Simulation summary

SnSTe [P2_1/c] by r2SCAN+D3(BJ) => mean nearest-neighbour (NN) distance of tin for a coordination number of 2 2.440 angstrom
Cs4Zn2SnSi [Amm2] by DFT-HSE06 => mean nearest-neighbour (NN) distance of tin for a coordination number of 2 2.621 angstrom